DFT results

* clean TiN(100) surface, reaction CHO2* → CHO* + O* at a full inhibitor layer of HCOOH (bound by HCOOH → CHO2* + ½ H2; 5.6 per nm²), 1.78 nm² cell: r2SCAN+rVV10 C–O separation at the saddle point for the bond that breaks 1.94 angstrom, lower bound on the imaginary frequency of the transition state 290 cm⁻¹
* clean (0001) facet of Co, reaction C2H3O2* → C2H3O* + O* at a full inhibitor layer of acetic acid (bound by AcOH → C2H3O2* + ½ H2; 6.8 per nm²), 1.47 nm² cell: r2SCAN+rVV10 (remark: other bonds change too) C–O separation at the saddle point for the bond that breaks 1.82 angstrom, lower bound on the imaginary frequency of the transition state 337 cm⁻¹
* a-MoO3 surface (4.1 OH nm⁻²) representing the native oxide of molybdenum, reaction butanal → butanal* (bound by its C and its O), 1.46 nm² cell: r2SCAN+rVV10 (remark: one patch of a glass that a learned potential made) dTS(C–O) of the bond formed in the reaction 2.05 angstrom, dTS(O–Mo) of the bond formed in the reaction 2.06 angstrom, lower bound on the imaginary frequency of the transition state 224 cm⁻¹
* clean (110) facet of W, reaction C2H3O2* → C2H3O* + O* at a full inhibitor layer of acetic acid (bound by AcOH → C2H3O2* + ½ H2; 7.4 per nm²), 1.48 nm² cell: r2SCAN+rVV10 C–O separation at the saddle point for the bond that breaks 1.92 angstrom, lower bound on the imaginary frequency of the transition state 312 cm⁻¹
* clean (0001) facet of Ru, reaction C5H9O2* → C5H9O* + O* at a full inhibitor layer of pivalic acid (bound by tBuCOOH → C5H9O2* + ½ H2; 3.8 per nm²), 1.57 nm² cell: r2SCAN+rVV10 C–O separation at the saddle point for the bond that breaks 1.70 angstrom, lower bound on the imaginary frequency of the transition state 398 cm⁻¹